1. O-atom loss on electron ionization of gaseous SbO(OH) (products: Sb(OH)⁺ + O + 2 e⁻): B2GP-PLYP-D3(BJ)//ωB97X-D3(BJ) (remark: not checked against measurements) thermodynamic energy threshold E_thr at 0 K 12.77 eV
2. LaF3(0001), reaction La(C2H5)* + F* + Zn(C2H5)2(g) → La(C2H5)2* + ZnF(C2H5)(g) at a top La atom (originally bonded to 9 F), 1.33 nm² cell: rev-vdW-DF2//r2SCAN+rVV10 (remark: not checked against measurements; a state may be metastable) ΔE_uptake of the ligand 1.76 eV
3. Si [Fd-3m], ordered alloy with Te on 1 of 16 Si sites, neutral Si15Te cell of symmetry F-43m, in shear on (111) along [11-2], other stresses relaxed: r²SCAN separation of the neighboring silicon atoms pulled apart most when sheared to 0% strain 2.325 Å, separation of the neighboring silicon atoms pulled apart most when sheared to 1.4% strain 2.328 Å, separation of the neighboring silicon atoms pulled apart most when sheared to 3.5% strain 2.332 Å, separation of the neighboring silicon atoms pulled apart most when sheared to 7% strain 2.340 Å, separation of the neighboring silicon atoms pulled apart most when sheared to 8.8% strain 2.343 Å, separation of the neighboring silicon atoms pulled apart most when sheared to 10.5% strain 2.346 Å
4. surface reaction CCHCH(O)CHCC(ads) + O(ads) → CCHCH(O)CCC(ads) + OH(ads) on Ru(10-11): r2SCAN+rVV10//rev-vdW-DF2 (remark: not checked against measurements) reaction energy for separately adsorbed reactants and products 0.94 eV
5. 2H-tungsten diselenide, Pb_{W}: r2SCAN+rVV10 with HSE06 band edges (remark: such peaks were too low in GaN) PL peak position for radiative electron capture by the 0 charge state 0.84 eV
6. β-Si3N4 [P63/m], Mg on Si's site next to a vacancy of N, charge -2, spin 1/2, on the N site with 3 Si at a mean 1.73 Å, about Cs symmetry, nucleus: N with 3 Si at 1.72 to 1.77 Å, 3.59 Å from the atom with the most spin, mean of 2 alike: HSE isotropic hyperfine parameter A_iso of ¹⁴N 10.1 MHz, ¹⁴N anisotropic hyperfine constant b (A∥ = a + 2b) 0.86 MHz, e²Qq/h (¹⁴N) -2.30 MHz, η 0.08, Voronoi spin population of the atom 0.017 electrons, local s-channel spin population (PAW-sphere projection) 0.003 electrons
7. clean m-HfO2(-111), surface O atom (bonded to H and 2 Hf; 0.1 Å above the adsorbate-free surface's top heavy atom) beside reacted HBr (split into Br (on Hf) and H (on O)), areal coverage of 0.76 per square nanometer: PBEsol ΔSCF on r2SCAN+rVV10 geometries (remark: its lab check passed, but had no case like this; other products may be lower) binding energy Eb of the oxygen 1s level with respect to the vacuum level of the surface without adsorbates (calibrated to one measured line) 537.00 eV, O 1s binding energy shift relative to the substrate peak 1.35 eV
8. dissociative electron ionisation of isolated Y(NH2)3 (products: Y(NH2)2, NH2⁺, 2 e⁻): B2GP-PLYP-D3(BJ)//ωB97X-D3(BJ) (remark: not checked against measurements) thermodynamic energy threshold E_thr at 0 K 15.21 eV
9. non-polar orthorhombic (Pbcn) Hf0.5Zr0.5O2 with Sc on 6.25% of the cation sites, compensating vacancies on 1.56% of the O sites and uncompensated vacancies on 1.56% of the O sites, fully relaxed Hf15Zr15Sc2O62 supercell, one special quasi-random structure: r2SCAN+rVV10 (remark: an electronic state is unsure) Sc effective coordination number 5.4, mean bond distance of Sc to its bonded neighbours 2.084 Å, Hf effective coordination number 5.6, mean bond distance of Hf to its bonded neighbours 2.072 Å, Zr effective coordination number 5.7, mean bond distance of Zr to its bonded neighbours 2.093 Å
10. gas-phase dissociative electron attachment e⁻ + 1-C4H8 → CH2CHCH2CH2 + H⁻, parent molecule: 1-butene: r2SCAN-D4//ωB97X-D3(BJ) (remark: not checked against measurements) thermodynamic energy threshold E_thr at 0 K 3.40 eV
11. tetragonal (P42/nmc) HfO2 with Gd on 6.25% of the cation sites, Si on 3.12% of the cation sites and compensating vacancies on 1.56% of the O sites, stress-free, one quasi-random Hf29Gd2SiO63 cell: r²SCAN (remark: the same calculation in r2SCAN+rVV10 missed its lab check; the tetragonal cell is distorted, and is tetragonal only on average; the cell is held, and may deform if free) εr^S (static, mean) 31.4, smallest principal component of the clamped static dielectric tensor 21.9, middle principal static relative permittivity at fixed strain 32.6, largest principal static dielectric constant at fixed strain 39.8
12. amorphous Al2O3 with 7.2 OH/nm², reaction HCOOH → O2CH* + H* (by O-H scission), 10 Pa gas pressure, 1.11 nm² cell: transition-state theory on r2SCAN+rVV10 (remark: this method missed its lab check on sticking probabilities; includes a surface proton's move; one patch of a glass that a learned potential made; the slab has a lower form; with estimated vibrations) log10 of the first-order pre-exponential factor for reaction of the adsorbed species in s⁻¹ at 250 °C 13.1, decadic logarithm of the rate coefficient in s⁻¹ for reaction out of the adsorbed state at 250 °C 10.9